DFT results

r2SCAN gives hexagonal Li₃P (No. 194) (+0.5% biaxial strain in the (11-20) plane) a computed smallest direct gap of 2.552 eV.